{"formula": "α-Ge", "case": "Va_Ge, at the measured lattice, charge -1, spin 1/2, about Cs symmetry, nucleus: Ge with 4 Ge at 2.45 to 2.47 Å, 4.2 Å from the atom with the most spin, mean of 2 alike", "xc": "DD-PBE0 on HSE06 geometries", "remark": "probably depends on the cell's size; sensitive to the k-mesh; rough, as it's sensitive to the k-mesh; the isotropic part lacks core polarization", "isotropic hyperfine coupling A_iso of the ⁷³Ge nucleus [MHz]": -5.79, "b(⁷³Ge) (hyperfine tensor with A∥ = a + 2b) [MHz]": -2.08}
{"formula": "zinc blende Si0.5Ge0.5", "case": "Va_Si–B_Ge, an ordered alloy, charge 0, spin 1/2, about Cs symmetry, nucleus: Ge with 4 Si at 2.40 to 2.41 Å, 3.95 Å from the atom with the most spin, mean of 2 alike", "xc": "r2SCAN on HSE06 geometries", "remark": "the isotropic part lacks core polarization", "isotropic hyperfine coupling A_iso of the ⁷³Ge nucleus [MHz]": -11.9, "b(⁷³Ge) (hyperfine tensor with A∥ = a + 2b) [MHz]": -2.14}
{"formula": "α-quartz GeO2", "sg": "P3121", "case": "vacancy of Ge, charge -3, spin 1/2, about C1 symmetry, nucleus: Ge with 4 O at 1.73 to 1.74 Å, 4.46 Å from the atom with the most spin", "xc": "PBEsol on HSE06 geometries", "remark": "this charge is never the stable one; another electronic state than HSE06's; the isotropic part lacks core polarization", "isotropic hyperfine coupling A_iso of the ⁷³Ge nucleus [MHz]": 0.63, "b(⁷³Ge) (hyperfine tensor with A∥ = a + 2b) [MHz]": -0.14}